Simulation summary

## Cu3Au-type PtCu3, beryllium incorporated on the platinum sublattice (BePt), 1 in 8
HSE06 results
remark: doubtful
mean density of states in a window of roughly ±0.4 eV centred on EF: 0.197 states/eV per atom

## ScFe2Al4 (I4/mmm, tetragonal)
HISS results
mean density of states in a window of roughly ±0.4 eV centred on EF: 0.330 states/eV per atom
near-EF spin polarization: -22.35 %
largest single-site spin moment (m_max): 2.833 μ_B

## Ca3Ag2Zn2P4 (P-3m1, trigonal), yttrium incorporated on the calcium sublattice (YCa) (next to 3 Ag, 6 P and 3 Zn), 1 in 9
vdW-DF-cx results
mean density of states in a window of roughly ±0.4 eV centred on EF: 0.216 states/eV per atom

## EuPd3 (Pm-3m), (111) surface, 7.1 Å film
PBEsol results
work function φ: 3.86 eV

## (11-20)-oriented CdZn3Se2Te2 surface (R3m, rhombohedral), 8.4 Å film
HSE06 results
mean nearest-neighbour distance: 2.516 Å
distance between the top and bottom atomic planes of the slab: 6.997 Å
minimum atomic pair distance r_min: 2.397 Å

## RbMgBi (P4/nmm, tetragonal), neutral rubidium vacancy (VRb), 24-atom cell
HSE06 results
theoretical largest eigenvalue gap in the neighborhood of the Fermi level: 0.950 eV
theoretical energy gap between occupied and unoccupied states: 0.000 eV

## K4NaAt5 (R-3m, rhombohedral)
HSEsol results
theoretical electronic band gap: 3.59 eV

## (100)-oriented Sc2Si3 surface (Fdd2, orthorhombic), 4.5 Å film
LDA results
mean density of states in a window of roughly ±0.2 eV centred on EF: 0.725 states/eV per atom

## NiFe (I41/amd, tetragonal)
PBEsol results
enthalpy of formation: -0.01 eV atom⁻¹

## InAuSb2 (P3m1), (11-20) surface, 6.4 Å film
PBEsol results
ionization potential (IP): 4.69 eV

## (11-20)-oriented Cd2Zn3S2Se3 surface (R3m, rhombohedral), 4.0 Å film
BEEF-vdW results
ionization potential (IP): 6.15 eV

## (10-10)-oriented PbCdSe2 surface (P63mc, hexagonal), 7.3 Å film
r2SCAN results
mean nearest-neighbour distance: 2.700 Å
distance between the top and bottom atomic planes of the slab: 8.110 Å
minimum atomic pair distance r_min: 2.539 Å